Relaxed structures from a DFT study of B substituting for Si at the coincidence interface of tetragonal WSi2(110) with N-terminated TiN(111)

They can include metastable forms and reference structures, such as a clean host or a free molecule. Learned potentials proposed many of the starting structures, and made any amorphous part.

A slab (BN36Si51Ti27W26), relaxed in r2SCAN with the first 30 atoms held:
141
Lattice="9.0291 0 0 4.4596 7.8509 0 0 0 35.81" pbc="T T F"
Ti 9.008 3.496 12.332
Ti 1.488 0.871 12.423
Ti 7.527 0.857 12.367
Ti 6.018 3.502 12.382
Ti 4.458 6.132 12.35
Ti 7.488 6.1 12.364
Ti 10.525 6.139 12.375
Ti 4.536 0.872 12.461
Ti 3.003 3.52 12.505
N 0.054 0.028 13.44
N 6.02 0.035 13.446
N 10.409 2.684 13.41
N 3.004 5.223 13.431
N 7.472 7.735 13.411
N 4.603 2.68 13.467
N 8.992 5.24 13.517
N 7.53 2.649 13.585
N 6.009 5.255 13.58
Si 9.947 2.996 15.145
W 7.517 4.397 15.073
Si 7.518 1.8 15.235
Si 5.136 3.008 15.206
Si 5.261 5.669 15.233
Si 9.708 5.662 15.187
Si 7.502 7.181 15.15
W 0.703 0.423 15.442
W 5.338 0.416 15.47
W 2.986 4.462 15.484
Si 2.984 1.752 15.637
Si 12.005 7.001 15.594
B 5.991 3.491 6.139
N 4.724 2.754 6.43
N 7.272 2.762 6.427
N 5.989 4.965 6.427
N 0.025 0.019 6.468
N 3.004 0.018 6.463
N 6.026 0.007 6.527
N 1.495 2.61 6.464
N 2.979 5.243 6.529
N 9.005 5.245 6.521
Ti 3.025 1.765 7.195
Ti 9.01 1.757 7.211
Ti 5.975 6.975 7.213
Ti 10.506 4.364 7.283
Ti 8.98 6.987 7.282
Ti 11.995 6.985 7.284
Ti 6.015 1.597 7.491
Ti 4.357 4.448 7.492
Ti 7.624 4.442 7.465
N 1.517 0.887 8.674
N 4.5 0.893 8.731
N 7.54 0.892 8.716
N 2.996 3.478 8.732
N 9.018 3.487 8.724
N 4.496 6.122 8.719
N 7.481 6.125 8.722
N 10.504 6.118 8.773
N 5.999 3.498 8.884
Ti 3.034 0.012 9.888
Ti 9.022 0.004 9.889
Ti 1.51 2.633 9.887
Ti 7.511 2.637 9.947
Ti 6.002 5.235 9.947
Ti 9.027 5.263 9.941
Ti 4.519 2.635 9.982
Ti 11.995 5.265 9.962
Ti 10.505 7.837 9.959
N 3.009 1.755 11.145
N 9.036 1.753 11.112
N 7.507 4.376 11.14
N 10.517 4.36 11.135
N 5.985 6.996 11.111
N 8.982 6.996 11.138
N 6.021 1.752 11.152
N 4.494 4.373 11.152
N 12.011 6.997 11.169
Si 8.593 5.019 17.496
Si 6.386 1.122 17.64
W 8.63 2.422 17.617
Si 6.396 3.74 17.56
Si 10.87 3.749 17.636
Si 4.116 5.026 17.645
W 6.354 6.334 17.617
Si 8.614 7.627 17.632
Si 1.86 1.1 17.709
W 4.141 2.427 17.69
W 10.855 6.338 17.7
Si 13.128 7.659 17.68
W 0.748 0.454 19.921
W 5.263 0.461 19.92
Si 3.015 1.773 19.919
Si 7.526 1.778 19.885
Si 5.252 3.076 19.92
Si 9.745 3.072 19.897
W 2.982 4.375 19.918
W 7.497 4.382 19.897
Si 5.246 5.694 19.885
Si 9.741 5.688 19.912
Si 7.472 6.985 19.892
Si 11.971 6.986 19.915
Si 1.871 1.109 22.172
Si 6.385 1.108 22.177
W 4.125 2.431 22.18
W 8.635 2.42 22.174
Si 6.385 3.735 22.171
Si 10.89 3.732 22.18
Si 4.097 5.032 22.172
Si 8.61 5.03 22.191
W 6.354 6.344 22.166
W 10.869 6.335 22.181
Si 8.613 7.657 22.179
Si 13.112 7.654 22.183
W 5.269 0.448 24.414
W 0.741 0.466 24.411
Si 3.006 1.752 24.432
Si 9.749 3.064 24.444
W 7.516 4.364 24.449
Si 5.24 5.692 24.423
Si 7.475 7.002 24.431
Si 7.504 1.764 24.487
Si 5.256 3.066 24.481
W 2.977 4.388 24.465
Si 9.756 5.694 24.498
Si 11.982 7.006 24.48
W 6.315 6.379 26.546
Si 1.852 1.042 26.721
W 4.159 2.397 26.654
W 8.671 2.417 26.687
Si 10.97 3.548 26.681
Si 4.135 5.111 26.712
Si 8.508 5.212 26.695
Si 8.611 7.714 26.706
Si 13.142 7.71 26.741
Si 6.344 3.799 26.84
W 10.833 6.359 26.77
Si 6.38 1.07 26.854
W 9.622 4.291 28.609
W 3.132 4.231 28.751
Si 5.201 2.764 28.934
Si 7.504 2.986 28.881
Si 11.012 6.308 29.264
